DFT results

Crystal; Space group; System; Theory; Remark; Result
ScOF; #70; substitutional Ti on the Sc site (Ti_Sc), 1 in 8; vdW-DF-C09; -; "net spin moment of the cell 1 μB; largest spin moment on one atom 0.846 μB"
NiCr2Te4; #141; -; v2-sregTM; -; "density of states within about 0.4 eV of the Fermi level 0.592 states/eV per atom; spin polarisation near the Fermi level 24.91 %; largest spin moment on one atom 2.900 μB"
Li2YO6I; R-3; (11-20) surface, 10.3 Å film; HISS; doubtful: it includes the strain energy of another functional's geometry; surface energy 1.61 J/m2
LaPd5Ge2; #12; -; DFT (r2SCAN); -; volume 17.7 Å³/atom
Ca2Ag2CuNi7; #6; -; DFT (PBEsol); -; "longitudinal speed of sound in a polycrystal 5.248 km/s; transverse speed of sound in a polycrystal 2.808 km/s; elastic Debye temperature 390.7 K"
Ga8P3As5; #3; neutral antisite P on the As sublattice (P_As) (site 2 of 3), 32-atom cell, from the pure elements; PET-OMat-S (machine-learned potential); -; formation energy -0.16 eV
NaInAs; P-1; -; hybrid DFT (HSE06); -; "shear modulus (Hill average) 14.65 GPa; Young's modulus (Hill average) 37.96 GPa; Poisson's ratio (Hill average) 0.296; longitudinal speed of sound in a polycrystal 3.409 km/s; transverse speed of sound in a polycrystal 1.836 km/s; elastic Debye temperature 203.2 K"
Li3BaTa4O12; Im-3; -; WC; -; density of states within about 0.4 eV of the Fermi level 0.137 states/eV per atom
orthorhombic perovskite ScAlO3; -; substitutional Ta on the Al site (Ta_Al), 1 in 8; optB88-vdW; -; net spin moment of the cell 2 μB
Ag2ClF2; #70; substitutional Te on the Cl site (Te_Cl), 1 in 6; SOGGA; -; density of states within about 0.4 eV of the Fermi level 0.514 states/eV per atom
GaAlNAs(110) slab; #17; 10.7 Å film; DFT (LDA); doubtful: it includes the strain energy of another functional's geometry; surface energy 0.50 J/m2
Ag2Cd2Ga2TeSe5; #1; -; DFT (r2SCAN); -; formation energy -0.56 eV/atom
Co3Ni2Ag(11-20) slab; #187; 6.4 Å film; EAM (force field); -; surface energy 1.68 J/m2
TiRhPdGa; #119; -; optB86b-vdW; -; density of states within about 0.4 eV of the Fermi level 0.604 states/eV per atom
Y3Ag8; C2/m; (100) surface, 9.1 Å film; DFT (PBEsol); -; density of states within about 0.2 eV of the Fermi level 0.598 states/eV per atom
MoPd3; R-3m; (11-20) surface, 5.5 Å film; hybrid DFT (HSE06); -; density of states within about 0.2 eV of the Fermi level 0.447 states/eV per atom